Simulation summary

compound & symmetry & system & theory & remark & result & experimental value \\
\hline
Cs$_2$TlBiBr$_6$ (cesium thallium bismuth bromide) & Fm$\bar{3}$m & - & revPBE & - & hole effective mass m$_h$* harmonically averaged over directions 0.185 m_0 & - \\
Hf$_3$ZrO$_8$ (hafnium zirconium oxide) & Amm2 & ε = +1.6% along [100], all other strain components zero & r²SCAN+rVV10 & doubtful & hole effective mass m$_h$* harmonically averaged over directions 1.671 m_0 & - \\
ScBiO$_2$S & I4mm & - & PW91 & doubtful & hole effective mass m$_h$* harmonically averaged over directions 0.628 m_0 & - \\
CaLaAlO4 & I4mm & - & GGA-PBE & - & hole effective mass m$_h$* harmonically averaged over directions 1.401 m_0 & - \\
Cd$_3$ZnSe$_2$Te$_2$ & Cm & -1% uniaxial deformation along [001] & r²SCAN & - & hole effective mass m$_h$* harmonically averaged over directions 0.226 m_0; elastic strain energy 0.492 meV atom⁻¹; uniaxial stress (+ tensile, − compressive) -0.462 GPa & - \\
TaNbO$_5$ (tantalum niobium oxide) & I4mm & under 2 GPa & GGA-PBE & doubtful & hole effective mass m$_h$* harmonically averaged over directions 1.492 m_0 & - \\
ScAl3N4 & Cm & - & GGA-PBEsol & doubtful & hole effective mass m$_h$* harmonically averaged over directions 1.771 m_0 & - \\
MgLa2O4 & I4/mmm & +2.25% shear strain between [110] and [001] & DFT-LDA & doubtful & hole effective mass m$_h$* harmonically averaged over directions 1.731 m_0 & - \\
CdZn$_2$S$_3$ (cadmium zinc sulfide) & P3m1 & biaxially strained by -1.6% in the (0001) plane & GGA-PBEsol & - & hole effective mass m$_h$* harmonically averaged over directions 0.478 m_0; elastic strain energy 4.604 meV atom⁻¹; average in-plane stress (tensile positive) -2.063 GPa & - \\
Ga$_2$AlPAs$_2$ & P3m1 & ε$_{biax}$ = +1.5% in the (11$\bar{2}$0) plane, all other strains zero & GGA-PBEsol & - & hole effective mass m$_h$* harmonically averaged over directions 0.124 m_0; elastic strain energy 5.476 meV atom⁻¹; average in-plane stress (tensile positive) 2.589 GPa & - \\
Ti$_3$GeO$_8$ & Cm & biaxially strained by +3% in the (100) plane & revPBE & doubtful & hole effective mass m$_h$* harmonically averaged over directions 2.026 m_0 & - \\
Ba$_2$ZrPbO$_6$ (barium zirconium lead oxide) & Fm$\bar{3}$m & ε$_{biax}$ = +1.5% in the (111) plane, all other strains zero & r²SCAN+rVV10 & doubtful & hole effective mass m$_h$* harmonically averaged over directions 1.329 m_0 & - \\
Mg$_6$ZnS$_7$ (magnesium zinc sulfide) & R$\bar{3}$m & -2% uniaxial deformation along [0001] & GGA-PBEsol & - & hole effective mass m$_h$* harmonically averaged over directions 0.502 m_0; elastic strain energy 2.968 meV atom⁻¹; uniaxial stress (+ tensile, − compressive) -2.678 GPa & - \\
AlIn2Ga3N6 & Cm & +1.5% uniaxial strain along [100], other dimensions held & GGA-PBE & - & hole effective mass m$_h$* harmonically averaged over directions 0.320 m_0; elastic strain energy 2.280 meV atom⁻¹; uniaxial stress (+ tensile, − compressive) 3.929 GPa & - \\
W$_4$Se$_5$Te$_3$ & Cm & biaxially strained by +2.4% in the (100) plane & PBE+D3(BJ) & - & hole effective mass m$_h$* harmonically averaged over directions 0.855 m_0; elastic strain energy 14.49 meV atom⁻¹; average in-plane stress (tensile positive) 4.368 GPa & - \\
Sb$_2$Se$_3$ & Pnma & -4.5% uniaxial deformation along [001] & PBE+D3(BJ) & - & hole effective mass m$_h$* harmonically averaged over directions 0.335 m_0; elastic strain energy 8.452 meV atom⁻¹; uniaxial stress (+ tensile, − compressive) -2.236 GPa & - \\
CaCd$_2$ZnO$_4$ (calcium cadmium zinc oxide) & Pm & - & PBE+D4 & - & hole effective mass m$_h$* harmonically averaged over directions 0.516 m_0 & - \\
GeSi$_2$N$_4$ & Cc & - & GFN1-xTB (tight binding) & doubtful & hole effective mass m$_h$* harmonically averaged over directions 2.763 m_0 & - \\
CdPbSeTe & P3m1 & - & GGA-PBEsol & - & hole effective mass m$_h$* harmonically averaged over directions 0.415 m_0 & - \\
InGa5PAs5 & Cm & -1.5% biaxial strain in the (010) plane & GGA-PBE & doubtful: the gap is so narrow that the bands may be inverted & hole effective mass m$_h$* harmonically averaged over directions 0.068 m_0 & - \\
K2NiF4-type Ca$_2$SiO$_4$ & - & biaxially strained by +2% in the (110) plane & r²SCAN & doubtful & hole effective mass m$_h$* harmonically averaged over directions 1.091 m_0 & - \\
Mg2Zn3O5 & I-4m2 & - & GGA-PBE & - & hole effective mass m$_h$* harmonically averaged over directions 0.870 m_0 & - \\
Li2NbBiO6 & R3 & -1.5% biaxial strain in the (0001) plane, other dimensions held & GGA-PBEsol & - & hole effective mass m$_h$* harmonically averaged over directions 1.913 m_0; elastic strain energy 4.779 meV atom⁻¹; average in-plane stress (tensile positive) -3.884 GPa & - \\
YScIn$_2$N$_4$ (yttrium scandium indium nitride) & Pmm2 & -0.8% uniaxial deformation along [100] & mBJ & doubtful & hole effective mass m$_h$* harmonically averaged over directions 0.694 m_0 & - \\
WMoS$_4$ (tungsten molybdenum sulfide) & - & 2D sheet, uniaxial strain ε$_{xx}$ = +0.75%, x ∥ shortest lattice vector & GFN1-xTB (tight binding) & - & hole effective mass m$_h$* harmonically averaged over directions 1.137 m_0; elastic strain energy 0.509 meV atom⁻¹; uniaxial stress (tension positive) 0.698 N/m & - \\
Mg$_4$ZnO$_5$ (magnesium zinc oxide) & R$\bar{3}$m & - & GGA-PBEsol & - & hole effective mass m$_h$* harmonically averaged over directions 1.221 m_0 & - \\
Sc2Ge2Te5 & P-3m1 & - & GLLB-SC & - & hole effective mass m$_h$* harmonically averaged over directions 0.539 m_0 & - \\
TiO$_2$(B) & C2/m & +1.2% uniaxial deformation along [010] & GFN1-xTB (tight binding) & doubtful & hole effective mass m$_h$* harmonically averaged over directions 4.629 m_0 & unstrained TiO2 (anatase, I41/amd): hole mass 0.8 m_e (298 K) \\
NaLiSe$_2$ (sodium lithium selenide) & P$\bar{6}$m2 & - & GGA-PBEsol & doubtful: the gap is so narrow that the bands may be inverted & hole effective mass m$_h$* harmonically averaged over directions 0.966 m_0 & - \\
Li4NH & I41/a & +1% biaxial strain in the (100) plane & GGA-PBEsol & - & hole effective mass m$_h$* harmonically averaged over directions 2.211 m_0; elastic strain energy 0.249 meV atom⁻¹; average in-plane stress (tensile positive) 0.655 GPa & - \\
W₂AlAgO₈ & C2/c & - & GGA-PBEsol & - & hole effective mass m$_h$* harmonically averaged over directions 1.839 m_0 & - \\
Ca$_2$CdZnO$_4$ (calcium cadmium zinc oxide) & Pm & - & GGA-PBE & - & hole effective mass m$_h$* harmonically averaged over directions 1.352 m_0 & - \\